DFT results

We ran DFT (LDA) on InBNP (Pmm2) and found that its N(E) within ~0.2 eV of EF is 0.306 states/eV per atom.

When Zr₆VTe₂ (P6̄2m) is calculated with DFT (PBE), the N(E) within ~0.2 eV of EF is 0.912 states/eV per atom.

When ZrVSiGe (Pmm2) (P = 10 GPa) is calculated with DFT (LDA), the N(E) within ~0.2 eV of EF is 0.530 states/eV per atom.

We ran DFT (PBE) on LiPbN (P42/mmc) (at 6 GPa) and found that its N(E) within ~0.2 eV of EF is 0.239 states/eV per atom.

When TiVC (P3m1) is calculated with optB88-vdW, the N(E) within ~0.2 eV of EF is 1.087 states/eV per atom and the mean carrier speed at the Fermi energy is 2.192 10⁵ m/s.

When hexagonal YSi₂ (+3% (0001) biaxial strain) is calculated with PBEsol+SOC, the N(E) within ~0.2 eV of EF is 0.568 states/eV per atom.

When RuIr₂Si₆ (I4/mmm) is calculated with DFT (LDA), the N(E) within ~0.2 eV of EF is 0.437 states/eV per atom.

When Sn5S2Se2Te (R-3m) (on the lattice of Ge5S2Se2Te) is calculated with PW91 (remark: doubtful), the N(E) within ~0.2 eV of EF is 0.090 states/eV per atom.

We ran DFT (PBEsol) on a 2D slab of HfVS₄ (in-plane uniaxial ε = +0.8%, ⊥ shortest lattice translation) and found that its N(E) within ~0.2 eV of EF is 0.461 states/eV per atom, its near-EF spin polarization is 79.80 %, its largest on-site spin moment is 0.982 μB, its strain energy is 0.417 meV/atom and its uniaxial stress as force per unit width (positive for tension) is 0.586 N/m.

We ran PW91 on MnFeNi₆ (P4/mmm) (-2.4% (110) biaxial strain) and found that its N(E) within ~0.2 eV of EF is 0.815 states/eV per atom, its near-EF spin polarization is -28.75 % and its largest on-site spin moment is 3.226 μB.

We ran DFT (PBE) on B2 ScAg and found that its N(E) within ~0.2 eV of EF is 0.871 states/eV per atom, its mean carrier speed at the Fermi energy is 4.290 10⁵ m/s, its directionally averaged bare plasma frequency is 4.799 eV and its orientation-averaged ρλ product is 10.64 10⁻¹⁶ Ω m².

We ran DFT (PBE) on MnCoTe₂S₂ (Pm) (+3.6% (001) biaxial strain) (remark: doubtful) and found that its N(E) within ~0.2 eV of EF is 0.655 states/eV per atom, its near-EF spin polarization is 14.33 %, its largest on-site spin moment is 2.795 μB, its strain energy is 18.75 meV/atom and its average in-plane stress (σxx + σyy)/2 (tensile > 0) is 4.205 GPa.

When Ni2Si3 (P-3m1) (on the lattice of Pt2Si3) is calculated with DFT (PBE), the N(E) within ~0.2 eV of EF is 0.590 states/eV per atom.

We ran DFT (r2SCAN) on Ta3W3C2N (P3) and found that its N(E) within ~0.2 eV of EF is 0.376 states/eV per atom.

We ran PW91 on In (Im3̄m) and found that its N(E) within ~0.2 eV of EF is 0.500 states/eV per atom, its mean carrier speed at the Fermi energy is 13.82 10⁵ m/s, its G_Hill is 2.47 GPa, its Young's modulus (Voigt–Reuss–Hill average) is 7.23 GPa, its elastic stiffness constant C11 is 32.84 GPa and its elastic stiffness constant C12 is 31.91 GPa. Experimentally, In (face-centred tetragonal, I4/mmm) has a shear modulus of 3.73 GPa and a Young's modulus of 10.8 GPa.

We ran DFT (PBEsol) on Ti2NbN3 (I4/mmm) (+1.5% biaxial strain in the (001) plane) and found that its N(E) within ~0.2 eV of EF is 0.439 states/eV per atom, its strain energy is 9.516 meV/atom and its average in-plane stress (σxx + σyy)/2 (tensile > 0) is 10.18 GPa.

We ran DFT (LDA) on IrPt₂NiSi₂ (R3̄m) and found that its N(E) within ~0.2 eV of EF is 0.605 states/eV per atom.

We ran DFT (PBEsol) on V₃Co (Pm3̄n) (under biaxial strain of +1.6% in the (001) plane, other dimensions fixed) (remark: doubtful) and found that its N(E) within ~0.2 eV of EF is 0.791 states/eV per atom and its strain energy is 10.32 meV/atom.

We ran rSCAN on SrMg₂Tl (P4/mmm) and found that its N(E) within ~0.2 eV of EF is 0.471 states/eV per atom and its mean carrier speed at the Fermi energy is 7.101 10⁵ m/s.

We ran WC on AlSb (Pmmn) (+1.6% biaxial strain in the (100) plane, other dimensions held) and found that its N(E) within ~0.2 eV of EF is 0.520 states/eV per atom and its mean carrier speed at the Fermi energy is 7.148 10⁵ m/s.

We ran LAK on Ti₂NbTa₂C₅ (R3m) (uniaxial strain ε = -1% along [0001]) and found that its N(E) within ~0.2 eV of EF is 0.283 states/eV per atom.

We ran DFT (PBE) on a 2D slab of MoReS₂Se₂ (+0.5% equibiaxial in-plane strain) and found that its N(E) within ~0.2 eV of EF is 0.535 states/eV per atom, its strain energy is 0.351 meV/atom and its mean in-plane 2D stress (positive = tensile) is 0.467 N/m.

When TiMo (R-3m) is calculated with DFT (r2SCAN), the N(E) within ~0.2 eV of EF is 1.068 states/eV per atom.

We ran MS2 on TiHfCN (P4/mmm) (+2% (001) biaxial strain) and found that its N(E) within ~0.2 eV of EF is 0.277 states/eV per atom, its mean carrier speed at the Fermi energy is 7.090 10⁵ m/s, its strain energy is 17.01 meV/atom and its average in-plane stress (σxx + σyy)/2 (tensile > 0) is 12.23 GPa.